Crystal & Case & Functional & Remark & Result \\
\hline
Ce-doped polar orthorhombic (Pca2_1) HfO2 with Ce on 6.25% of cation sites, the dopants filling adjacent cation planes normal to the polar phase's c axis in turn & Hf30Ce2O64 cell at zero stress, coherent polarization reversal in which polar layers become spacers and vice versa & r2SCAN & not checked against measurements & energy difference between the reversed and initial states at fixed dopant positions -0.9 meV per formula unit; Ps = ΔP/2 along the c axis 49.5 μC cm⁻² \\
polar orthorhombic (Pca21) ZrO2 with uncompensated vacancies on 4.69% of the O sites & stress-free, Zr32O61 cell, uniform polarization reversal with the polar and spacer layers swapping roles & PBEsol & not checked against measurements; an electronic state is unsure & energy difference between the reversed and initial states at fixed dopant positions 21.4 meV per formula unit \\
Pca2₁ HfO2 with Lu on 6.25% and Nb on 6.25% of the cation sites & all stresses relaxed to zero, one SQS model Hf28Lu2Nb2O64, homogeneous (not domain-wall) switching with polar and spacer layers swapped & PBEsol & not checked against measurements & energy difference between the reversed and initial states at fixed dopant positions -0.9 meV per formula unit; Ps = ΔP/2 along the c axis 54.5 μC cm⁻² \\
Ge-doped polar orthorhombic ZrO2 (Pca2₁) with Ge on 6.25% of cation sites & (001) epitaxial film, biaxial strain of +1%, alloy modelled by one Zr30Ge2O64 SQS, spatially uniform switching where the spacer layers turn polar and the polar layers turn into spacers & r2SCAN & not checked against measurements & energy difference between the reversed and initial states at fixed dopant positions 0.0 meV per formula unit; Ps = ΔP/2 along the c axis 35.6 μC cm⁻² \\